{"formula": "AuTl3Bi", "sg": "C2/m", "xc": "r2SCAN meta-GGA", "K_0 [GPa]": 37}
{"formula": "Ac2Ga2Te", "sg": "R-3m", "xc": "r²SCAN+D4", "K_0 [GPa]": 59}
{"formula": "Ba2AmTiO6", "sg": "P4/mmm", "xc": "r2SCAN meta-GGA", "K_0 [GPa]": 150}
{"formula": "Pt8In2P", "sg": "P4/mmm", "xc": "r2SCAN meta-GGA", "K_0 [GPa]": 223}